First-principles data

crystal, space group, system, functional, remark, result
Co, Fm-3m, "free-standing 0.49 nm thick (110) film, 4 atomic layers, 300 K, current along [1-10]", DFT-PBEsol, not checked against measurements, ballistic-limit G/W (chemical potential shift Δμ = -0.2 eV) 9.77 G₀/nm; ballistic-limit G/W (chemical potential shift Δμ = -0.1 eV) 9.93 G₀/nm; ballistic-limit G/W (chemical potential shift Δμ = +0.1 eV) 9.25 G₀/nm; ballistic-limit G/W (chemical potential shift Δμ = +0.2 eV) 9.65 G₀/nm
amorphous InGaZnO4, -, "O atom (bonded to 1 In, 1 Ga and 2 Zn; 3.21 Å from the defect) at an O vacancy (charge +2; the missing O was bonded to 2 Ga and 1 Zn; nearest metals Ga at 2.1 Å, Zn at 2.2 Å, Ga at 2.6 Å, Zn at 3.0 Å and In at 3.2 Å)", DFT-r2SCAN, such values missed their lab check; a learned potential made the glass, ¹⁷O quadrupole coupling constant (C_Q) -2.82 MHz; quadrupolar asymmetry parameter ηQ 0.30
clean Ru(0001), -, "bis(cyclopentadienyl)dimethylhafnium adsorbed on a full inhibitor layer of pyridine (bound by pyridine → pyridine*; 2.5 per nm²), less one molecule per cell,, 1.57 nm² cell", r2SCAN+rVV10, -, "closest C···Ru contact, C of the molecule to Ru of the surface 2.21 Å; z(Hf, precursor) − z(top heavy atom, undisturbed layer) 2.1 Å; net molecular charge in the adsorbed state (Bader partitioning) -0.35 e"
HfO2, Pca21, "N on O's site next to a vacancy of O, charge 0, spin 1/2, on the O site with 3 Hf at a mean 2.10 Å and the O site with 4 Hf at a mean 2.18 Å, about C1 symmetry, nucleus: O with 3 Hf at 2.04 to 2.13 Å, 3.23 Å from the atom with the most spin", r2SCAN on HSE06 geometries, the electron may be partly the host's own, quadrupolar coupling constant χ of oxygen-17 1.34 MHz; Voronoi spin population of the atom 0.050 electrons